First-principles data

crystal, space group, method, volume per atom [A^3/atom]
Cd₂Ca₃Sb₄, C2/m, hybrid DFT (HSE06), 29.0
Zn₂Co₃Ti, P4/mmm, DFT (r2SCAN), 11.8
Bi₆Ag₃PtNi₂, R3̄, PET-OMAD-S (machine-learned potential), 22.6
arsenopyrite-type FeAsTe, -, MS0, 17.6